compound, system, expt., functional, remark, result
Rh deposited on Ge(100), -, "Rh on Ge: Schottky barrier for electrons 0.4 eV (300 K, n-type, highest reported value)", r2SCAN with HSE06 band edges, -, φ_Bn 0.66 eV; φ_Bp 0.00 eV
cubic BP(110)/cubic GaN(110) heterojunction, -, -, r2SCAN+rVV10, this method missed its lab check, conduction band offset of BP with respect to GaN 1.09 eV
cubic CoSi2(111)/tetragonal AlInP2(112) [zincblende (110)] interface, -, -, r2SCAN+rVV10, this method failed a lab check: work of separation, work of separation 1.65 J m⁻²
marcasite-type NiSb2(010) contact to hexagonal GaS(0001), -, -, r2SCAN+rVV10 with HSE06 band edges, this method failed a lab check: a barrier's change between two metals on one substrate, φ_Bn 0.79 eV; φ_Bp 1.49 eV
tetragonal Mo5Si3(100)/cubic BaTe(100) interface, -, -, r2SCAN+rVV10, this method failed a lab check: work of separation, work of separation 1.36 J m⁻²
cubic TiN(100)/cubic GaP(110) interface, -, -, r2SCAN+rVV10, -, shortest film–substrate distance 2.63 angstrom; potential step due to the interface dipole -1.65 eV
Nb3Ga deposited on ZnO(10-10), -, -, r2SCAN with HSE06 band edges, this method failed its lab check, φ_Bn -0.06 eV; φ_Bp 2.56 eV
CuAl2 deposited on InAs(100), -, -, r2SCAN with HSE06 band edges, this method failed its lab check, φ_Bn -0.69 eV; φ_Bp 0.93 eV
tetragonal BaHI(001)/zinc-blende BeTe(110) heterojunction, -, -, r2SCAN+rVV10 with HSE06 band edges, -, valence band offset of BaHI with respect to BeTe -0.69 eV; conduction band offset of BaHI with respect to BeTe 0.42 eV
tetragonal NbAs(001) contact to δ-UO3(110), -, -, r2SCAN+rVV10 with HSE06 band edges, this method failed a lab check: a barrier's change between two metals on one substrate, φ_Bn 0.39 eV; φ_Bp 1.95 eV
NbGa3 deposited on AlGaN2(10-10), -, -, r2SCAN, -, interface energy E_int 1.83 J m⁻²
tetragonal HfO2(100)/half-Heusler DyNiSb(110) heterojunction, -, -, r2SCAN+rVV10 with HSE06 band edges, 4f levels left out, valence band offset of HfO2 with respect to DyNiSb -4.52 eV; conduction band offset of HfO2 with respect to DyNiSb 1.36 eV
Cu as an interstitial at the interface of Si0.5Ge0.5 on Ge(001), 1.55×10¹⁴ per cm², -, HSE06, another sort of site lies lower; the alloy is an ordered stand-in, interfacial segregation energy (Ge bulk reference) -0.27 eV; impurity segregation energy (interface minus bulk Si0.5Ge0.5) 0.02 eV; ΔE for impurity transfer (bulk Ge → bulk Si0.5Ge0.5) -0.29 eV
Ag(001) on top of YOF(0001), -, -, r2SCAN+rVV10, this method failed a lab check: a work of adhesion's change between two substrates, work of separation 0.45 J m⁻²; W_ad (capped at 2γ_metal) 0.45 J m⁻²; wetting angle 131 deg
P42/mbc PdSe(100) on F-43m BAs(111)B, -, -, r2SCAN+rVV10 with HSE06 band edges, -, valence band offset of PdSe with respect to BAs -0.36 eV; conduction band offset of PdSe with respect to BAs -1.21 eV
P63/mmc Ti2AlC(0001) on P6/mmm LaGa2(10-11), -, -, r2SCAN+rVV10, -, work of separation 2.89 J m⁻²; shortest film–substrate distance 2.59 angstrom; ΔΦ (Ti2AlC relative to LaGa2) 1.09 eV
cubic CsH(110)/orthorhombic LaGaO3(001) heterojunction, -, -, r2SCAN+rVV10 with HSE06 band edges, -, valence band offset of CsH with respect to LaGaO3 1.31 eV; conduction band offset of CsH with respect to LaGaO3 -0.97 eV
orthorhombic ZrPtGe(100) contact to tetragonal SrWO4(001), -, -, r2SCAN+rVV10 with HSE06 band edges, this method failed a lab check: a barrier's change between two metals on one substrate, φ_Bn 0.77 eV; φ_Bp 5.18 eV
δ-Ni2Si(001)/body-centered tetragonal In(001) interface, -, -, r2SCAN+rVV10, -, work of separation 2.40 J m⁻²; shortest film–substrate distance 2.55 angstrom; ΔΦ (Ni2Si relative to In) 0.65 eV
In0.5625Ga0.4375As/InAs0.5625P0.4375 on InP(001), -, -, HSE06 + spin-orbit coupling, -, conduction band offset of InAs0.5625P0.4375 with respect to In0.5625Ga0.4375As 0.067 eV; valence band offset of In0.5625Ga0.4375As with respect to InAs0.5625P0.4375 0.098 eV; computed band gap E_g of In0.5625Ga0.4375As 0.601 eV; computed band gap E_g of InAs0.5625P0.4375 0.767 eV
TaB2 on Cd2SeTe(001), -, -, r2SCAN, -, interface energy E_int 1.14 J m⁻²
triclinic HfZrO4(001)/cubic Fe(110) interface, -, -, r2SCAN+rVV10, this method missed its lab check, bulk static ε_r of the film material along the surface normal 15.5; clamped-ion bulk permittivity of the film material in the film thickness direction 4.53
Ir deposited on N-terminated diamond(100), -, -, r2SCAN with HSE06 band edges, this method failed its lab check, φ_Bn 3.24 eV; φ_Bp 2.06 eV
cubic LuS(100)/tetragonal TmOI(001) interface, -, -, r2SCAN+rVV10, -, shortest film–substrate distance 3.22 angstrom; potential step due to the interface dipole -0.20 eV
cubic FeSi(110)/monoclinic SrBi2O4(100) heterojunction, -, -, r2SCAN+rVV10 with HSE06 band edges, -, valence band offset of FeSi with respect to SrBi2O4 2.48 eV; conduction band offset of FeSi with respect to SrBi2O4 0.40 eV
Fe(110) on top of anatase-structured TiO2(101), -, -, r2SCAN+rVV10 with HSE06 band edges, -, φ_Bn 0.14 eV
cubic Sr3SnO(110)/orthorhombic Ge2ON2(110) interface, -, -, r2SCAN+rVV10, this method failed a lab check: work of separation, work of separation 2.29 J m⁻²
La0.5Y0.5Al0.25Sc0.75O3/K0.5Ag0.5NbO3 on K0.5Ag0.5NbO3(001), -, -, a dielectric-dependent hybrid + spin-orbit coupling, -, valence band offset of La0.5Y0.5Al0.25Sc0.75O3 with respect to K0.5Ag0.5NbO3 -0.439 eV; computed band gap E_g of La0.5Y0.5Al0.25Sc0.75O3 6.408 eV; computed band gap E_g of K0.5Ag0.5NbO3 2.731 eV
Ru2P on Ge(110), -, -, r2SCAN with HSE06 band edges, this method failed its lab check, φ_Bn 0.37 eV; φ_Bp 0.28 eV
ErSb deposited on Si(110), -, -, r2SCAN, -, interface energy E_int 1.07 J m⁻²
P-6m2 WN(0001) on Pbca HfO2(011), -, -, r2SCAN+rVV10, -, shortest film–substrate distance 2.05 angstrom; potential step due to the interface dipole 2.31 eV
"tetragonal AlInP2(100) [zincblende (110)]/tetragonal AlGaAs2(112) [zincblende (110)] heterojunction, lattice match 4", -, -, HSE06, not checked against measurements, valence band offset of AlInP2 with respect to AlGaAs2 -0.38 eV; conduction band offset of AlInP2 with respect to AlGaAs2 0.04 eV